DFT results

At the r2SCAN ΔSCF level, H in an interstitial position neighboring a substitutional Cl impurity at the Te site (H_i–Cl_Te) in zinc-blende cadmium telluride (charge 0, atom: Te with 4 Cd at 2.84 to 2.86 Å, 4.6 Å from the defect) (remark: such values missed their lab check, which had only other elements) shows an EB(Te 3d) − EB(Te 3d, perfect crystal) of 0.09 eV, an initial-state component of the tellurium 3d XPS chemical shift, referenced to the defect-free host of 0.09 eV and a screening contribution to the Te 3d binding-energy shift with respect to the pristine crystal of 0.00 eV.